PBEsol ΔSCF on r2SCAN+rVV10 geometries predicts that a C atom (in C6H18HfN3; bonded to 3 H and N; C-N 1.47 Å; one of 5 alike) of the adsorbed product of the step Hf(NMe2)4 → Hf(NMe2)3* + NMe2* on pristine iridium (111) substrate (at a coverage of 0.98/nm²) (remark: not checked against measurements; the product may have lower forms) has a core-level C 1s binding-energy shift (relative to C bonded to 3 H and N in gaseous Hf(NMe2)4, a mean over 8 such atoms, after adding the adsorbate-free surface's work function) of -0.02 eV.